* NiTi2O5 (space group Cmcm), P substituting for O (next to 1 Ni and 3 Ti), 1 in 30: GGA-PBEsol total magnetic moment per cell 11 μ_B, largest local spin magnetic moment μ<sub>spin</sub> 1.512 μ_B
* rock-salt yttrium nitride (space group Fm-3m, #225), silicon substituting for nitrogen, 1 out of 27: r²SCAN+D3(BJ) (remark: doubtful: the moment doesn't fit the electron count, so bands are partly filled on this k-mesh) total magnetic moment per cell 0.778 μ_B, largest local spin magnetic moment μ<sub>spin</sub> 0.258 μ_B
* cadmoselite (cadmium selenide), carbon substituting for selenium, 1 out of 18: r²SCAN+D3(BJ) total magnetic moment per cell 2 μ_B, largest local spin magnetic moment μ<sub>spin</sub> 0.967 μ_B
* cubic gallium nitride, bromine substituting for nitrogen, 1 out of 16: r²SCAN+D4 (remark: doubtful: the moment doesn't fit the electron count, so bands are partly filled on this k-mesh) total magnetic moment per cell 0.518 μ_B, largest local spin magnetic moment μ<sub>spin</sub> 0.016 μ_B
* Mg3CdZn2S6 (space group R3m), P substituting for S (site 5 of 6), 1 in 18: r2SCAN meta-GGA (remark: doubtful: the moment doesn't fit the electron count, so bands are partly filled on this k-mesh) total magnetic moment per cell 0.750 μ_B, largest local spin magnetic moment μ<sub>spin</sub> 0.243 μ_B
* palmierite-type strontium orthovanadate, aluminum substituting for vanadium, 1 out of 8: MS-B86bl total magnetic moment per cell 2 μ_B, largest local spin magnetic moment μ<sub>spin</sub> 0.470 μ_B
* strontium aluminum niobate (Sr<sub>2</sub>AlNbO<sub>6</sub>) (space group Fm-3m, #225), gallium substituting for niobium, 1 out of 4: TASK (remark: doubtful) total magnetic moment per cell 1.996 μ_B
* tetragonal hafnium oxide, vanadium substituting for hafnium, 6.25% V-doped: r2SCAN meta-GGA total magnetic moment per cell 1 μ_B, largest local spin magnetic moment μ<sub>spin</sub> 0.818 μ_B
* InLiI<sub>4</sub>O<sub>12</sub>, tin substituting for iodine (site 2 of 2) in a sheet, 1 out of 8: r²SCAN+D3(BJ)-ATM total magnetic moment per cell 1 μ_B, largest local spin magnetic moment μ<sub>spin</sub> 0.803 μ_B
* Al<sub>6</sub>GaP<sub>4</sub>As<sub>3</sub> (space group R3m, #160), neutral antisite gallium on the phosphorus sublattice (site 4 of 4), 42 atoms/cell: r2SCAN meta-GGA (remark: doubtful: the moment doesn't fit the electron count, so bands are partly filled on this k-mesh) total magnetic moment per cell 1.75 μ_B, largest local spin magnetic moment μ<sub>spin</sub> 0.300 μ_B
* SnSi<sub>5</sub>N<sub>8</sub> (space group Pm, #6), neutral vacancy on the nitrogen sublattice (site 4 of 8), 28 atoms/cell: PBEsol+D3 (remark: doubtful: the moment doesn't fit the electron count, so bands are partly filled on this k-mesh) total magnetic moment per cell 0.769 μ_B, largest local spin magnetic moment μ<sub>spin</sub> 0.149 μ_B
* hexagonal delafossite CuScO<sub>2</sub>, chromium substituting for scandium, 12.5% Cr-doped: PBEsol+U+SOC total magnetic moment per cell 2.999 μ_B, largest local spin magnetic moment μ<sub>spin</sub> 3.014 μ_B, largest orbital moment magnitude on any atom 0.040 μ_B